When Zn3CoS4 (No. 215) is calculated with DFT-HSE06, the calculated least direct gap is 3.45 eV.
We ran DFT-r2SCAN on Sc5ZrN4 (No. 12) and found that its shear modulus is 108 GPa and its Young's modulus is 262 GPa.
We ran r2SCAN+rVV10 on a TlRuI3(001) slab (No. 62) and found that its ionization energy is 4.59 eV.
When TiCu7 (No. 225) is calculated with DFT-r2SCAN, the net magnetic moment is 0.15 μB/atom.
When Gd2Au4O9 (No. 136) is calculated with DFT-r2SCAN, the density is 9.72 g/cm³, the energy above competing phases is 68 meV/atom and the cohesive energy is 4.50 eV/atom.
We ran r2SCAN+rVV10 on Mg3Se4 (No. 164) and found that its shear modulus is 17 GPa and its Young's modulus is 47 GPa.
We ran DFT-r2SCAN on CaLa2Al2O7 (No. 139) (temperature: 300) and found that its lattice thermal conductivity along c at 300 K by the Boltzmann equation in r2SCAN is 3.94 W/(m K).
When Ti2CBr2 (No. 164) (spin-orbit: if heavy) is calculated with phonons alone in r2SCAN, at 300 K, the phonon-limited resistivity at 300 K in r2SCAN, with any correction for spin-orbit coupling is 42.35 μΩ cm and the mean free path of electrons at 300 K is 12.2 nm.
When K2NiF4-type Ba2RuO4 (No. 139) is calculated with DFT-r2SCAN, the least plasma energy over polarisations is 0.54 eV, the ratio of the second-greatest to the greatest of the three principal plasma energies is 1, the share of sunlight that a flat surface absorbs is 74 %, the transmittance of daylight through a film 200 nm thick is 18 %, the plasmonic quality −ε1/ε2 at 555 nm is 0.00 and the reflectance at 555 nm is 20 %.
We ran r2SCAN+rVV10 on PtSiS (No. 61) and found that its formation energy is -0.83 eV/atom.
When CoN (F-43m) is calculated with Meep, on r2SCAN+rVV10, the wire-grid extinction ratio at 193 nm is 11.0 dB and the wire-grid transmittance at 193 nm is 23 %.
When a Sr2Sn(102) slab (No. 62) is calculated with r2SCAN+rVV10, the surface energy is 0.74 J/m2.
We ran DFT-r2SCAN on Ba4Hf3TaO12 (No. 229) and found that its density is 8.43 g/cm³, its energy above competing phases is 28 meV/atom, its cohesive energy is 6.97 eV/atom and its states at Fermi level is 0.20 per eV per atom.
We ran DFT-HSE06 on PbSn2O6 (No. 150) and found that its calculated least direct gap is 1.61 eV and its calculated band gap with spin-orbit coupling is 1.59 eV.
We ran DFT-r2SCAN on NaLi3CaC18As (P3m1) and found that its formation energy is -0.16 eV/atom.
When CsInP (No. 12) is calculated with DFT-r2SCAN, the shear modulus is 18 GPa and the Young's modulus is 44 GPa.
When Zr8Ta3SbO26 (Pnc2) is calculated with DFT-r2SCAN, the net magnetic moment is 0.00 μB/atom.
We ran DFT-r2SCAN on Fe2PdPt (P4/mmm) and found that its net magnetic moment is 1.78 μB/atom.
We ran r2SCAN+rVV10 on Y3SbTe2 (No. 71) and found that its shear modulus is 34 GPa and its Young's modulus is 87 GPa.
We ran DFT-HSE06 on SiS2F12 (R-3) and found that its calculated band gap is 6.90 eV.
We ran r2SCANh on PdGa2Te4 (No. 87) and found that its formation energy is -0.43 eV/atom.
When Ta3AsSe2 (No. 189) is calculated with DFT-PBEsol, the shear modulus is 97 GPa and the Young's modulus is 247 GPa.
We ran DFT-r2SCAN on NaNiVO4 (No. 148) and found that its formation energy is -2.12 eV/atom.
When Cu2Sc2O2SeS (P4mm) (temperature: 600, bands: hse06, doping: 21) is calculated with Boltzmann transport with scattering in proportion to the density of states (r2SCAN's bands fitted to HSE06's, with spin-orbit coupling), the Seebeck coefficient with 10²¹ electrons per cm³ at 600 K, with scattering in proportion to the density of states is -103 μV/K and the Seebeck coefficient with 10²¹ holes per cm³ at 600 K, with scattering in proportion to the density of states is 124 μV/K.